| Compound | Symmetry | Case | Functional | Remark | A_iso(⁴³Ca) [MHz] | Anisotropic ⁴³Ca hyperfine constant b (A∥ = a + 2b) [MHz] |
|---|---|---|---|---|---|---|
| gallium nitride | - | Ca_Ga-Al_Ga complex, charge 0, spin 1/2, about C1 symmetry, nucleus: Ca with 4 N at 2.20 to 2.26 Å, part of the defect, 2.26 Å from the atom with the most spin | HSE | the isotropic part lacks core polarization | -12.0 | -6.99 |
| wurtzite AlN | P63mc | Ca on Al's site next to Sc on Al's site, charge +1, spin 1, about Cs symmetry, nucleus: Ca with 5 N at 2.18 to 2.75 Å, part of the defect, 2.22 Å from the atom with the most spin | HSE | the isotropic part lacks core polarization | -24.8 | -3.63 |
| α-Al2O3 | R-3c | Ca on Al's site next to Hf on Al's site, charge -1, spin 1/2, about C3 symmetry, nucleus: Ca with 6 O at 2.09 to 2.29 Å, part of the defect, 2.83 Å from the atom with the most spin | PBEsol on HSE06 geometries | the isotropic part lacks core polarization | -7.50 | -0.70 |
| cubic yttrium oxide | No. 206 | F_O-Ca_Y complex, charge +1, spin 1/2, on the Y site with 6 O at a mean 2.28 Å, about C1 symmetry, nucleus: Ca with 5 O at 2.28 to 2.48 Å and 1 F at 2.43 Å, part of the defect, 2.48 Å from the atom with the most spin | DD-PBE0 on HSE06 geometries | the isotropic part lacks core polarization | 0.99 | -0.52 |
| baddeleyite-type hafnium oxide | - | S_O-Ca_Hf complex, charge -1, spin 1/2, on the O site with 3 Hf at a mean 2.08 Å, about C1 symmetry, nucleus: Ca with 6 O at 2.19 to 2.40 Å and 1 S at 2.90 Å, part of the defect, 2.9 Å from the atom with the most spin | PBEsol on HSE06 geometries | this charge is never the stable one; the isotropic part lacks core polarization | -1.60 | -0.87 |